| formula | theory | remark | void-adjacent-site standard deviation of the effective U [eV] |
|---|---|---|---|
| molecular O₂ interstitial defect in amorphous InZnO (In/Zn = 1/5) | HISS | a learned potential made the glass; not checked against measurements, and a related check on crystals missed | 0.75 |